hybrid DFT (HSE06) predicts that the hexagonal SnCo(101̄0) surface in P6₃/mmc (10.0 Å thick) has a DOS near E_F (about ±0.2 eV) of 0.483 states/eV per atom.

DFT-PBEsol gives rhombohedral MoVF₆ in R3̄ a largest on-site spin moment of 1.853 μB.

SCAN predicts that the neutral aluminum vacancy (site 1 of 4) in triclinic Al₄In₂AsSb₅ in P1 (24-atom supercell, elemental reference states) (remark: doubtful: it includes the strain energy of another functional's geometry) has an E_form of 2.98 eV.

DFT (LDA) gives cadmium on the nickel site in ε-FeSi-type NiSi (1-in-16 replacement) (remark: doubtful: the average over energy may be far from the value at the Fermi level itself, and can even change the other way) a DOS near E_F (about ±0.4 eV) of 0.427 states/eV per atom.